Simulation summary

We ran r2SCAN+rVV10 on CdAlSbS (space group Pmn2₁) and found that its E_form is -0.56 eV per atom.

We ran HSE06+D3 on PbSb₄S₇ (space group P3̄m1) and found that its E_form is -0.27 eV per atom.

We ran r²SCAN on Ba₃GaO₅ (space group I4/mcm) and found that its E_form is -2.52 eV per atom.

We ran r²SCAN on InGeTe₃ (space group R3̄) and found that its E_form is -0.28 eV per atom.

When BaCaPd (space group P2₁/c) is calculated with r²SCAN, the E_form is -0.45 eV per atom.

When MgZn₃S₄ (space group P4̄3m) is calculated with r²SCAN, the E_form is -1.14 eV per atom.

When Ag₃AuS₂ (space group R3̄m) is calculated with r²SCAN, the E_form is -0.10 eV per atom.

When Ti4CO (space group I41md) is calculated with r²SCAN, the E_form is -1.38 eV per atom.

We ran HSE06+D3 on Ag₂HgSnTe₄ (space group I4̄2m) and found that its E_form is -0.14 eV per atom.

When In₂Se₅ (space group C2/m) is calculated with rev-vdW-DF2, the E_form is -0.32 eV per atom.

We ran r²SCAN on A15 V₃Co and found that its E_form is -0.16 eV per atom.

When CaMnSnO₄ (space group Pmc2₁) is calculated with r2SCAN+U, the E_form is -2.39 eV per atom.

When monoclinic Gd₂MoO₆ is calculated with r2SCAN+U, the E_form is -3.12 eV per atom.

When CoSn₄ (space group P4/nbm) is calculated with r2SCAN+rVV10, the E_form is 0.05 eV per atom.

We ran r²SCAN on La₂Ni₄AlSi₃ (space group P4̄m2) and found that its E_form is -0.74 eV per atom.

When Ga₄GeS₄ (space group Pa3̄) is calculated with r2SCAN+rVV10, the E_form is -0.69 eV per atom.

When V2O5 (Pmmn) is measured, the formation enthalpy is -1600 kJ/mol (298 K). When orthorhombic V₂O₅ (space group Pmmn) is calculated with r²SCAN, the E_form is -2.47 eV per atom.

We ran r2SCAN+U on Li₂FeSiO₄ (space group Pmn2₁) and found that its E_form is -2.49 eV per atom.

We ran r²SCAN on AgAlGeSe₄ (space group I4̄) and found that its E_form is -0.56 eV per atom.

We ran r2SCAN+U on CdPt₃O₆ (space group Cmmm) and found that its E_form is -0.93 eV per atom.

We ran r2SCAN+rVV10 on YCu₂ScTe₄ (space group P3m1) and found that its E_form is -0.96 eV per atom.

We ran r²SCAN on Cu₂ZnSnTe₃Se (space group Cm) and found that its E_form is -0.31 eV per atom.

We ran r²SCAN on Ti₂Ge₃Si (space group C222₁) and found that its E_form is -0.41 eV per atom.

We ran r²SCAN on La₂GeSi₂ (space group Cmcm) and found that its E_form is -0.80 eV per atom.